Computed values

Crystal	Space group	Case	Theory	Remark	Result
VCu3Te2S2	Cmm2	at 300 K	r²SCAN	-	lattice thermal conductivity along the a axis within a single 100 nm grain 4.1 W/m-K; b-axis κ_ph within one 100 nm crystallite 3.8 W/m-K; single-grain lattice thermal conductivity κ_l (c axis, 100 nm grain) 3.3 W/m-K
BaGa2O4	P6322	-	r²SCAN	-	energy above the hull (EAH) 29 meV atom⁻¹; E_coh per atom 5.15 eV/atom; calculated density 5.08 g/cm^3
clinoenstatite (MgSiO3)	P21/c	n-type carriers	HSE06 with spin–orbit coupling	-	thermopower at 600 K for a doping level of 1e+18 cm⁻³ -476 μV/K; thermopower at 600 K for a doping level of 1e+19 cm⁻³ -281 μV/K; thermopower at 600 K for a doping level of 1e+20 cm⁻³ -111 μV/K
AgYSrS3	C2/m	-	r2SCAN with spin–orbit coupling	-	intrinsic carrier concentration at 600 K 6.1e+14 cm^-3; intrinsic carrier concentration at 900 K 4.9e+16 cm^-3
Be3SrO4	P-62c	at 300 K	r²SCAN	-	third-order force as a percentage of the second-order force for classical thermal displacements 13; four-phonon scattering as a percentage of all scattering of heat-carrying phonons 7; coherence contribution to lattice thermal conductivity in percent 5
Ba3SiO	Imma	-	r2SCAN+rVV10	has imaginary modes; may be too low, without LO-TO splitting	high-frequency edge of the phonon DOS 323 1/cm
Cd2Ba2As3	C2/m	n-type carriers	r2SCAN with spin–orbit coupling	The undoped crystal's own electrons and holes change the coefficient by 10 μV/K or more up to 10¹⁹ per cm³ at 600 K and up to 10¹⁹ at 900 K, and the second set's often at heavier doping and lower temperature too. Those values hang on the gap, and on giving electrons and holes the same relaxation time. r2SCAN usually makes a gap too narrow. HSE06 gives these bands a gap of 0.65 eV	thermopower at room temperature for a doping level of 1e+18 cm⁻³ -394 μV/K; thermopower at room temperature for a doping level of 1e+19 cm⁻³ -215 μV/K; thermopower at room temperature for a doping level of 1e+20 cm⁻³ -79 μV/K; thermopower at room temperature for a doping level of 1e+21 cm⁻³ -3 μV/K
RuBa3O7	P4/mbm	-	r²SCAN	has imaginary modes; may be too low, without LO-TO splitting	high-frequency edge of the phonon DOS 735 1/cm
LiBr·H2O	Cmcm	n-type carriers	HSE06 with spin–orbit coupling	-	maximum power factor divided by relaxation time at room temperature 2.6 ×10¹⁰ W/(m K² s); maximum power factor divided by relaxation time at 600 K 7.2 ×10¹⁰ W/(m K² s); maximum power factor divided by relaxation time at 900 K 13 ×10¹⁰ W/(m K² s)
CdO	F-43m	p-type conduction	r2SCAN with spin–orbit coupling	The undoped crystal's own electrons and holes change the coefficient by 10 μV/K or more up to 10¹⁹ per cm³ at 300 K, up to 10²⁰ at 600 K and up to 10²⁰ at 900 K, and the second set's often at heavier doping and lower temperature too. Those values, of which some even have their sign reversed, hang on the gap, and on giving electrons and holes the same relaxation time. r2SCAN usually makes a gap too narrow. HSE06 gives these bands a gap of 0.97 eV	thermopower at room temperature for a doping level of 1e+18 cm⁻³ -71 μV/K; thermopower at room temperature for a doping level of 1e+19 cm⁻³ 154 μV/K; thermopower at room temperature for a doping level of 1e+20 cm⁻³ 265 μV/K; thermopower at room temperature for a doping level of 1e+21 cm⁻³ 110 μV/K
TiK2S3	C2/c	p-type conduction	HSE06 with spin–orbit coupling	-	thermopower at room temperature for a doping level of 1e+18 cm⁻³ 594 μV/K; thermopower at room temperature for a doping level of 1e+19 cm⁻³ 396 μV/K; thermopower at room temperature for a doping level of 1e+20 cm⁻³ 203 μV/K; thermopower at room temperature for a doping level of 1e+21 cm⁻³ 47 μV/K
SmCrO4	I4122	-	r2SCAN+U and HSE06	-	C11 228 GPa; C12 51.2 GPa; C13 87.2 GPa; C33 316 GPa; C44 45.0 GPa; C66 11.9 GPa
GeRuS	Pmn21	at 600 K	r²SCAN	-	κ_L,a 12 W/m-K; lattice thermal conductivity along the b axis 8.8 W/m-K; lattice thermal conductivity along the c axis 8.3 W/m-K
C2H9N4NaO3S	P-1	-	r2SCAN and r2SCAN+rVV10	-	ε_∞ 2.54; ionic dielectric constant ε_ion 1.66; index of refraction 1.60; birefringence magnitude 0.201; electronic zero-frequency reflectivity R(0) 0.053; high-frequency polarizability α_∞ 15.7 Å³ per formula unit
IrScSi	Pnma	p-type conduction	HSE06 with spin–orbit coupling	-	thermopower at room temperature for a doping level of 1e+18 cm⁻³ 11 μV/K; thermopower at room temperature for a doping level of 1e+19 cm⁻³ 12 μV/K; thermopower at room temperature for a doping level of 1e+20 cm⁻³ 16 μV/K; thermopower at room temperature for a doping level of 1e+21 cm⁻³ 27 μV/K
PdSe	P42/m	n-type carriers	HSE06 with spin–orbit coupling	-	highest power factor normalised by the relaxation time at 600 K with a Seebeck coefficient of magnitude no less than 100 microvolts per K 6.9 ×10¹⁰ W/(m K² s); highest power factor normalised by the relaxation time at 900 K with a Seebeck coefficient of magnitude no less than 100 microvolts per K 13 ×10¹⁰ W/(m K² s)
BaZnO2	Pna21	-	r²SCAN	signs depend on the cell's orientation	ionic contribution to the Pockels coefficient r33 -6.18 pm/V; ionic contribution to the Pockels coefficient r23 2.55 pm/V; ionic contribution to the Pockels coefficient r13 2.14 pm/V; ionic contribution to the Pockels coefficient r51 1.84 pm/V; ionic contribution to the Pockels coefficient r42 1.55 pm/V
MgMnGa4Se8	P-4	-	r2SCAN+rVV10	-	one-dimensional rms displacement of Mg atoms at 298 K 0.120 Å; one-dimensional rms displacement of Mn atoms at 298 K 0.119 Å; one-dimensional rms displacement of Ga atoms at 298 K 0.108 Å; one-dimensional rms displacement of Se atoms at 298 K 0.108 Å
ScSr2SbO6	P21/c	-	r²SCAN	-	ε_∞ 3.90; ionic dielectric constant ε_ion 15.5; index of refraction 1.97; birefringence magnitude 0.009; electronic zero-frequency reflectivity R(0) 0.107; high-frequency polarizability α_∞ 15.3 Å³ per formula unit
Nb2LaRbO7	Imma	n-type carriers	HSE06 with spin–orbit coupling	-	maximum power factor divided by relaxation time at room temperature 11 ×10¹⁰ W/(m K² s); maximum power factor divided by relaxation time at 600 K 21 ×10¹⁰ W/(m K² s); maximum power factor divided by relaxation time at 900 K 30 ×10¹⁰ W/(m K² s)
GaCdAgTe3	Cm	p-type conduction	r2SCAN with spin–orbit coupling	The undoped crystal's own electrons and holes change the coefficient by 10 μV/K or more up to 10¹⁹ per cm³ at 600 K and up to 10¹⁹ at 900 K, and the second set's often at heavier doping and lower temperature too. Those values, of which some even have their sign reversed, hang on the gap, and on giving electrons and holes the same relaxation time. r2SCAN usually makes a gap too narrow. HSE06 gives these bands a gap of 0.61 eV	maximum power factor divided by relaxation time at room temperature 7.2 ×10¹⁰ W/(m K² s); maximum power factor divided by relaxation time at 600 K 18 ×10¹⁰ W/(m K² s); maximum power factor divided by relaxation time at 900 K 27 ×10¹⁰ W/(m K² s)
MgAs2O6	P63/mcm	at 300 K	r²SCAN	-	lattice thermal conductivity along the a axis within a single 100 nm grain 12 W/m-K; b-axis κ_ph within one 100 nm crystallite 12 W/m-K; single-grain lattice thermal conductivity κ_l (c axis, 100 nm grain) 6.8 W/m-K
rutile MgF2	P42/mnm	-	r²SCAN	-	magnesium phonon band centre 350 1/cm; fluorine phonon band centre 315 1/cm
Er2V2O7	Fd-3m	-	r2SCAN+U	has imaginary modes	most negative vibrational frequency of the lattice -69 1/cm; high-frequency edge of the phonon DOS 780 1/cm
sodalite-type Mg4P6N12S	-	-	r²SCAN	-	frequency of the strongest Raman-active phonon 714 1/cm; area % of the strongest Raman peak 59; absolute Raman efficiency of the dominant peak 63 ×10⁻⁹ per cm per sr; summed Raman efficiency ΣS_i (all peaks) 110 ×10⁻⁹ per cm per sr; orientationally averaged clamped-ion permittivity 3.69
half-Heusler SnPtTh	-	n-type carriers	r2SCAN with spin–orbit coupling	The undoped crystal's own electrons and holes change the coefficient by 10 μV/K or more up to 10¹⁸ per cm³ at 600 K and up to 10¹⁹ at 900 K, and the second set's often at heavier doping and lower temperature too. Those values hang on the gap, and on giving electrons and holes the same relaxation time. HSE06 gives these bands a gap of 0.95 eV	highest power factor normalised by the relaxation time at room temperature with a Seebeck coefficient of magnitude no less than 100 microvolts per K 25 ×10¹⁰ W/(m K² s)
CuLa3GeS7	P63	p-type conduction	r2SCAN with spin–orbit coupling	-	thermopower at 900 K for a doping level of 1e+18 cm⁻³ 759 μV/K; thermopower at 900 K for a doping level of 1e+19 cm⁻³ 560 μV/K; thermopower at 900 K for a doping level of 1e+20 cm⁻³ 362 μV/K; thermopower at 900 K for a doping level of 1e+21 cm⁻³ 170 μV/K
CrYO4	I41/a	-	r2SCAN+U	-	specific heat at constant volume at 298 K 0.543 J g⁻¹ K⁻¹
BiCrSbO6	P42nm	at 600 K	r2SCAN+U	-	lattice thermal conductivity along the a axis within a single 100 nm grain 3.2 W/m-K; b-axis κ_ph within one 100 nm crystallite 3.2 W/m-K; single-grain lattice thermal conductivity κ_l (c axis, 100 nm grain) 2.7 W/m-K
Li2SO4·H2O	P21	-	r²SCAN	-	lithium phonon band centre 418 1/cm; hydrogen phonon band centre 1687 1/cm; sulfur phonon band centre 687 1/cm; oxygen phonon band centre 482 1/cm
Ga2CoSe4	I-4	-	r²SCAN	-	formation energy per atom -0.6 eV/atom
Ti2MnS6	C2/m	-	HSE06	-	ε_∞ 12.3; index of refraction 3.51; birefringence magnitude 1.707; electronic zero-frequency reflectivity R(0) 0.310; high-frequency polarizability α_∞ 33.0 Å³ per formula unit